Q: What does DFT (r2SCAN) give for a free-standing (110) slab, 1.3 nm thick, of cubic ScAl$_3$ (space group Pm-3m, no. 221) (conduction along [001] at 300 K, ordered array of 4.2 hydrogen adatoms per nm² on the upper face of 9 atomic layers ending in aluminum on both sides) (remark: not checked against measurements)?
A: The ballistic conductance per unit width for a Fermi level shift of -0.2 eV is 9.59 G₀/nm, the ballistic conductance per unit width for a Fermi level shift of -0.1 eV is 10.1 G₀/nm, the ballistic conductance per unit width for a Fermi level shift of +0.1 eV is 8.91 G₀/nm and the ballistic conductance per unit width for a Fermi level shift of +0.2 eV is 8.44 G₀/nm.

Q: What does PBEsol + non-self-consistent spin-orbit coupling on rescaled r²SCAN geometries give for a free-standing (101) slab, 0.38 nm thick, of tetragonal W$_2$N (space group I4$_1$/amd, no. 141) (6 atomic layers thick, W termination on both surfaces, each cut 0.94 Å above the underlying N/W plane, T = 300 K, I ∥ [1-1-1]) (remark: not checked against measurements)?
A: The width-normalized ballistic conductance is 5.01 G₀/nm, the ballistic conductance per unit area is 1.03 ×10¹⁵ S/m², the per-area ballistic conductance ratio (G/A)/(G/A)_bulk is 1.28 and the CRTA conductivity divided by the bulk value at identical τ is 0.927.

Q: What does PBEsol on rescaled r²SCAN geometries give for a free-standing (101) slab, 0.75 nm thick, of tetragonal Al$_2$Cu (space group I4/mcm, no. 140) (conduction along [1-1-1] at 300 K, slab of 12 atomic layers cleaved to leave Al 0.34 Å above the underlying Cu plane on each face, ordered array of 4.3 O adatoms per nm² on the upper face) (remark: not checked against measurements)?
A: The width-normalized ballistic conductance is 4.60 G₀/nm, the ballistic conductance per unit area is 0.475 ×10¹⁵ S/m², the per-area ballistic conductance ratio (G/A)/(G/A)_bulk is 0.483, the CRTA conductivity divided by the bulk value at identical τ is 0.318 and the ballistic conductance normalized to the clean-film value in the same crystallographic direction is 0.712.

Q: What does DFT (PBEsol) give for a free-standing (0001) slab, 0.79 nm thick, of hexagonal Co (space group P6$_3$/mmc, no. 194) (slab of 4 atomic layers, ordered Cl adlayer (9.6 atoms/nm²) on the top surface, 300 K, transport along [1-100]) (remark: not checked against measurements; a lower magnetic state may have been missed; the adsorbed atoms are so close that they probably repel and overlap)?
A: The ballistic conductance per unit width for a Fermi level shift of -0.2 eV is 10.2 G₀/nm, the ballistic conductance per unit width for a Fermi level shift of -0.1 eV is 10.6 G₀/nm, the ballistic conductance per unit width for a Fermi level shift of +0.1 eV is 12.7 G₀/nm and the ballistic conductance per unit width for a Fermi level shift of +0.2 eV is 13.2 G₀/nm.

Q: What does DFT (r2SCAN) give for a free-standing (0001) slab, 1.03 nm thick, of trigonal Al$_3$Pd$_2$ (space group P-3m1, no. 164) (10-atomic-layer slab, both surfaces Al-terminated, unrelaxed spacing of 1.02 Å to the subsurface Pd layer, T = 300 K, transport along [11-20]) (remark: not checked against measurements)?
A: The ballistic conductance per unit width for a Fermi level shift of -0.2 eV is 7.45 G₀/nm, the ballistic conductance per unit width for a Fermi level shift of -0.1 eV is 6.74 G₀/nm, the ballistic conductance per unit width for a Fermi level shift of +0.1 eV is 6.81 G₀/nm and the ballistic conductance per unit width for a Fermi level shift of +0.2 eV is 6.84 G₀/nm.

Q: What does DFT (r2SCAN) give for a free-standing 3.94 nm thick (0001) film of Ti (space group P63/mmc) (17 atomic layers, 300 K, current along [11-20]) (remark: not checked against measurements; magnetic here, unlike the bulk, perhaps spuriously; functionals differ widely on its moments)?
A: The width-normalized ballistic conductance is 29.6 G₀/nm, the ballistic conductance per unit area is 0.582 ×10¹⁵ S/m², the per-area ballistic conductance ratio (G/A)/(G/A)_bulk is 0.951, the CRTA conductivity divided by the bulk value at identical τ is 0.889 and the percentage of ballistic conductance carried by majority-spin electrons is 53 %.

Task: estimate the DFT (r2SCAN) result for a free-standing (010) slab, 0.62 nm thick, of orthorhombic TiSi$_2$ (space group Fddd, no. 70) (9-atomic-layer slab, a shortest and c longest, Si termination on both sides, each cut 0.72 Å above the next Ti plane, ordered O overlayer adsorbed on the top side at a coverage of 4.9 atoms nm⁻², T = 300 K, I ∥ [10-1]) (remark: not checked against measurements; very sensitive to the Fermi level).
Answer: width-normalized ballistic conductance 1.63 G₀/nm, ballistic conductance per unit area 0.205 ×10¹⁵ S/m², per-area ballistic conductance ratio (G/A)/(G/A)_bulk 0.351, CRTA conductivity divided by the bulk value at identical τ 0.105 and ballistic conductance normalized to the clean-film value in the same crystallographic direction 0.440

Q: What does PBEsol + non-self-consistent spin-orbit coupling on rescaled r²SCAN geometries give for a free-standing (10-10) slab, 3.05 nm thick, of hexagonal TaN (space group P-6m2, no. 187) (thickness: 24 atomic layers, surfaces: nonequivalent, top termination: Ta, temperature: 300 K, current direction: [1-210]) (remark: not checked against measurements)?
A: The width-normalized ballistic conductance is 9.48 G₀/nm, the ballistic conductance per unit area is 0.242 ×10¹⁵ S/m², the per-area ballistic conductance ratio (G/A)/(G/A)_bulk is 12.7 and the CRTA conductivity divided by the bulk value at identical τ is 14.3.

Q: What does DFT (r2SCAN) give for a free-standing (01-12) slab, 1.48 nm thick, of trigonal Al$_3$Pt$_2$ (space group P-3m1, no. 164) (conduction along [01-1-1] at 300 K, 21 atomic planes thick) (remark: not checked against measurements)?
A: The width-normalized ballistic conductance is 5.62 G₀/nm, the ballistic conductance per unit area is 0.294 ×10¹⁵ S/m², the per-area ballistic conductance ratio (G/A)/(G/A)_bulk is 0.668 and the CRTA conductivity divided by the bulk value at identical τ is 0.345.

Task: estimate the DFT (r2SCAN) result for a free-standing (001) slab, 0.73 nm thick, of orthorhombic ZrSi$_2$ (space group Cmcm, no. 63) (conduction along [100] at 300 K, 4 atomic planes thick) (remark: not checked against measurements).
Answer: width-normalized ballistic conductance 3.54 G₀/nm, ballistic conductance per unit area 0.374 ×10¹⁵ S/m², per-area ballistic conductance ratio (G/A)/(G/A)_bulk 1.13 and CRTA conductivity divided by the bulk value at identical τ 0.809

Q: What does PBEsol on rescaled r²SCAN geometries give for a free-standing (110) slab, 1.17 nm thick, of cubic Nb (space group Im-3m, no. 229) (slab of 5 atomic layers, ordered H adlayer (6.4 atoms/nm²) on the top surface, 300 K, transport along [1-1-1]) (remark: not checked against measurements)?
A: The ballistic conductance per unit width for a Fermi level shift of -0.2 eV is 20.0 G₀/nm, the ballistic conductance per unit width for a Fermi level shift of -0.1 eV is 18.9 G₀/nm, the ballistic conductance per unit width for a Fermi level shift of +0.1 eV is 16.7 G₀/nm and the ballistic conductance per unit width for a Fermi level shift of +0.2 eV is 16.5 G₀/nm.

Q: What does PBEsol on rescaled r²SCAN geometries give for a free-standing (0001) slab, 0.98 nm thick, of trigonal Ta$_2$N (space group P-3m1, no. 164) (6-atomic-layer slab, both surfaces Ta-terminated, unrelaxed spacing of 1.26 Å to the subsurface N layer, T = 300 K, transport along [1-100]) (remark: not checked against measurements)?
A: The width-normalized ballistic conductance is 8.35 G₀/nm, the ballistic conductance per unit area is 0.663 ×10¹⁵ S/m², the per-area ballistic conductance ratio (G/A)/(G/A)_bulk is 0.951 and the CRTA conductivity divided by the bulk value at identical τ is 0.749.

Q: What does RPBE on rescaled r²SCAN geometries give for a free-standing (0001) slab, 1.08 nm thick, of hexagonal Os (space group P6$_3$/mmc, no. 194) (slab of 5 atomic layers, ordered H adlayer (7.7 atoms/nm²) on the top surface, 300 K, transport along [1-100]) (remark: not checked against measurements)?
A: The ballistic conductance per unit width for a Fermi level shift of -0.2 eV is 17.5 G₀/nm, the ballistic conductance per unit width for a Fermi level shift of -0.1 eV is 18.4 G₀/nm, the ballistic conductance per unit width for a Fermi level shift of +0.1 eV is 18.7 G₀/nm and the ballistic conductance per unit width for a Fermi level shift of +0.2 eV is 19.2 G₀/nm.

Task: estimate the PBEsol on rescaled r²SCAN geometries result for a free-standing (100) slab, 1.28 nm thick, of orthorhombic NiSi (space group Pnma, no. 62) (conduction along [010] at 300 K, slab of 20 atomic layers cleaved to leave Si 0.87 Å above the underlying Ni plane on each face, ordered array of 5.4 F adatoms per nm² on the upper face) (remark: not checked against measurements).
Answer: ballistic conductance per unit width for a Fermi level shift of -0.2 eV 9.41 G₀/nm, ballistic conductance per unit width for a Fermi level shift of -0.1 eV 9.37 G₀/nm, ballistic conductance per unit width for a Fermi level shift of +0.1 eV 8.31 G₀/nm and ballistic conductance per unit width for a Fermi level shift of +0.2 eV 8.63 G₀/nm

Task: estimate the PBEsol on rescaled r²SCAN geometries result for a free-standing (010) slab, 1.45 nm thick, of orthorhombic TiSi (space group Pnma, no. 62) (conduction along [100] at 300 K, 8 atomic planes thick) (remark: not checked against measurements).
Answer: ballistic conductance per unit width for a Fermi level shift of -0.2 eV 5.80 G₀/nm, ballistic conductance per unit width for a Fermi level shift of -0.1 eV 4.22 G₀/nm, ballistic conductance per unit width for a Fermi level shift of +0.1 eV 4.13 G₀/nm and ballistic conductance per unit width for a Fermi level shift of +0.2 eV 5.04 G₀/nm

Q: What does DFT (r2SCAN) give for a free-standing (110) slab, 1.14 nm thick, of cubic Cu (space group Fm-3m, no. 225) (slab of 9 atomic layers, ordered N adlayer (5.5 atoms/nm²) on the top surface, 300 K, transport along [001]) (remark: not checked against measurements; the adsorbed layer is unstable against desorbing as molecules)?
A: The width-normalized ballistic conductance is 8.66 G₀/nm, the ballistic conductance per unit area is 0.590 ×10¹⁵ S/m², the per-area ballistic conductance ratio (G/A)/(G/A)_bulk is 0.533, the CRTA conductivity divided by the bulk value at identical τ is 0.313 and the ballistic conductance normalized to the clean-film value in the same crystallographic direction is 0.612.